compound & case & functional & remark & result \\
\hline
e + Sb(SiH$_{3}$)$_{3}$ → SiH$_{3}$ + Sb(SiH$_{3}$)$_{2}$+ + 2e (dissociative ionization, gas phase) & - & CCSD(T)//ωB97X-D3(BJ) & not checked against measurements & thermodynamic threshold (T = 0 K) 10.45 eV \\
Zn(CH$_{3}$)$_{2}$ + AlH$_{3}$ → ZnH(CH$_{3}$) + AlH$_{2}$(CH$_{3}$) (gas-phase ligand exchange) & - & collision-limit rate theory on r2SCAN-D4//ωB97X-D3(BJ) & not checked against measurements; no saddle was found, and the real rate may be far lower & log10 of an upper bound on the high-pressure-limit rate coefficient in cm³ molecule⁻¹ s⁻¹ at 100 °C -9.3; log10 of an upper bound on the high-pressure-limit rate coefficient in cm³ molecule⁻¹ s⁻¹ at 200 °C -9.3; log10 of an upper bound on the high-pressure-limit rate coefficient in cm³ molecule⁻¹ s⁻¹ at 300 °C -9.2; log10 of an upper bound on the high-pressure-limit rate coefficient in cm³ molecule⁻¹ s⁻¹ at 400 °C -9.2 \\
PF$_{2}$/NiAl(110) with mixed Al/Ni termination & - & r2SCAN+rVV10//rev-vdW-DF2 & the same calculation in rev-vdW-DF2 missed its lab check & E$_{form}$ (ref. HF(g), PH$_{3}$(g), H$_{2}$(g)) -1.86 eV \\
gas-phase reaction MoOCl4 + Si(CH3)(OSiH3)3 → MoO(CH3)Cl3 + SiCl(OSiH3)3 & second reactant: a molecular model of a methyl; surface modeled: a low-k organosilicate & ωB97X-D3(BJ) & - & reaction entropy change ΔS at 298 K and a pressure of 1 bar 35.0 J/(mol K); ZPE contribution to the enthalpy of reaction -0.3 kJ mol⁻¹ \\